Calculated properties

| Formula | Space group | measured | Theory | Remark | Formation energy [eV/atom] |
|---|---|---|---|---|---|
| Ni4W3MoO16 | C2 | - | PBE+U | - | -1.89 |
| NaPdSi2 | Cmcm | - | PET-OMat-S (machine-learned potential) | - | -0.23 |
| B8CrMn | #12 | - | PBEsol | - | -0.33 |
| Al3CdPd2 | #42 | - | PET-OMat-S (machine-learned potential) | - | -0.45 |
| AgCl2Cu | #123 | - | PET-MAD-S 1.6 (machine-learned potential) | - | -0.47 |
| Hf2S6Zr | #164 | - | PBE+D3(BJ) | - | -1.68 |
| HfO6Zr2 | #164 | - | PBE | - | -3.39 |
| ordered In0.875Al0.125As | #25 | - | RPBE+D3 | doubtful: it includes the strain energy of another functional's geometry | -0.28 |
| AgCo | #65 | - | r2SCAN | doubtful: it includes the strain energy of another functional's geometry | 0.44 |
| ZrIr3B2 | P6/mmm | - | LDA | doubtful: it includes the strain energy of another functional's geometry | -0.62 |
| CSi | #187 | CSi (phase not stated): formation enthalpy -65.3 kJ/mol (298 K, marked uncertain) | LDA | doubtful: it includes the strain energy of another functional's geometry | 0.99 |
| ordered PtGa1.75Al0.25 | #38 | - | LDA | doubtful: it includes the strain energy of another functional's geometry | -0.63 |
| C2Ge2Si3Zr | #156 | - | PBE | doubtful: it includes the strain energy of another functional's geometry | 0.16 |
| BiLiSe2 | #99 | - | MACE-MPA-0+D3(BJ) (machine-learned potential) | - | -0.72 |
| MgAl2As2 | R-3m | - | PBEsol+D3(BJ) | - | -0.30 |
| MoReS3Se | #25 | - | optB88-vdW | doubtful: it includes the strain energy of another functional's geometry | -0.77 |
| Ge2Ni3PdSi2 | #6 | - | PBE+rVV10L | - | -0.41 |
| Ta3V8W | #160 | - | PET-OMat-S (machine-learned potential) | - | -0.12 |
| ordered Hg0.5Cd0.5Se | #186 | - | SevenNet-l3i5+D3(BJ) (machine-learned potential) | - | -0.36 |
| MoNi4 | #87 | - | MACE-MPA-0 (machine-learned potential) | - | -0.08 |
| O6Pb2SnTi | #107 | - | LDA | doubtful: it includes the strain energy of another functional's geometry | -2.04 |
| HfSe6SnV | #156 | - | LDA | doubtful: it includes the strain energy of another functional's geometry | -0.71 |
| CoNiSi2 | #99 | - | LDA | - | -0.57 |
| ordered InGa0.5Al0.5S3 | #146 | - | PBEsol | - | -0.70 |